Calculations on an O atom (bonded to 3 Ga; 3.80 Å from the defect) at an O vacancy (charge 0; the missing O was bonded to 3 Ga; nearest metals Ga at 1.2 Å, Ga at 1.9 Å, Ga at 2.5 Å, Ga at 3.3 Å and Ga at 3.4 Å) in Ga₂O₃ in the amorphous phase with LAK on r²SCAN geometries (remark: such values missed their lab check; a learned potential made the glass; includes a lasting rearrangement of the glass) yield a quadrupole coupling C_Q of ¹⁷O of 3.37 MHz. With B3LYP-D4/C-PCM, we obtain for the first transition state in the aqueous cleavage of the Si-N bond of Si(NH2)2-NH in the ring Si(NH2)2NH(SiH2NH) (a cluster model of silicon nitride) by acid hydrolysis with H3O⁺ (3 further explicit waters, etchant at 1 mol/L, associative path; at this point: Si-O forms) a Si-N distance (bond to the leaving group) of 1.745 Å, a magnitude of the imaginary frequency of 77 cm-1, a Si-O distance (forming bond) of 2.495 Å and an angle between the forming bond and the bond to the leaving group of 83 degrees. Calculations on RuAl (space group Pm3̄m) (under uniaxial compression along [100], all other stress components relaxed) with DFT (r2SCAN) yield a transverse strain (along [010], at 12% compressive strain) of 4.1 %, a transverse strain (along [010], at 14% compressive strain) of 5.0 % and a transverse strain (along [010], at 16% compressive strain) of 6.1 %. With DFT (r2SCAN), we obtain for an O atom (bonded to 1 In and 2 Ga; to 2 In and 2 Ga without the defect; 3.33 Å from the defect) at interstitial H (charge -1; as a hydroxyl; nearest metals In at 2.6 Å, In at 2.8 Å, Ga at 2.9 Å, Ga at 3.0 Å and Ga at 3.4 Å) in amorphous indium gallium oxide with an atomic In:Ga ratio of 1:2 (remark: not checked against measurements; a learned potential made the glass; metals trap two of the electrons, and in HSE06 such forms are almost never as stable as charge +1; without the cell's charged background, about 0.2 eV higher per unit of positive charge; with the core hole its sign may differ) an initial-state O 1s binding-energy shift (relative to its element's mean in the defect-free film) of -0.40 eV and an initial-state O 1s binding-energy shift (relative to the same atom without the defect) of -0.41 eV. With CCSD(T)//PBE0-D3(BJ), we obtain for the gas-phase reaction Pt(dmap)2 → Pt(dmap) + dmap (dmap: 1-dimethylamino-2-propoxo) (remark: not checked against measurements) a bond dissociation enthalpy at 298 K of 551.7 kJ/mol. With harmonic transition-state theory on optB88-vdW//rev-vdW-DF2, we obtain for the reaction C2H2* → 2 CH* on Si-terminated tetragonal MoSi2(112) precovered with 7.3 Si per nm² (lateral cell area: 1.24 nm²) (remark: the same calculation in rev-vdW-DF2 missed its lab check on clean surfaces' barriers; the barrier may be too high, as the path starts above the reactants' lowest state; the surface itself rearranges; counts from the reactant's rearranged layer; the top may be too high, as its layer is in a higher form than the reactant's; the search may have missed a lower arrangement of the layer) a log10 of the backward rate constant in s⁻¹ (300 °C, per site at unit coverages) of -1.3 and a log10 of the reaction probability per collision from the gas (300 °C) of -0.1. Calculations on Mg on Zr's site in ZrSiO4 (space group I41/amd) with DFT (r2SCAN) (remark: this charge state isn't settled) yield a distance from the Mg atom to its nearest neighbour, O (charge +1) of 1.87 Å and a displacement of the Mg atom from the lattice site (charge +1) of 0.38 Å. With hybrid DFT (HSE06), we obtain for an added F atom (bonded to 1 Si at 1.57 Å; 0.7 Å into the amorphous SiO2 from the interface) at a Si dangling bond (backed by three C) with added F (charge +2; at the interface) in a stack of SiO₂-covered 4H-SiC(112̄0) (remark: one small model of the interface; includes a wider rearrangement of the stack) an intrinsic-atomic-orbital (IAO) charge of F (ground state) of -0.50 e.